First-principles data

| Compound | Case | Functional | Remark | Lowest segregation energy, referenced to a substitutional site in bulk Ru (negative values favour segregation) [eV] |
|---|---|---|---|---|
| S at the (10-12)[1-210] symmetric tilt grain boundary in hcp Ru | one solute atom per 0.69 nm² | RPBE | the same calculation in r2SCAN missed its lab check | -1.32 |